According to r2SCAN+rVV10, zinc blende Al0.67Sc0.33N with Hf on 12.5% of the cation sites and compensating vacancies on 4.17% of the cation sites (stress-free, one quasi-random Al24Sc16Hf6N48 cell) has an average effective coordination number of N of 3.7 and a mean N bond length of 1.975 Å.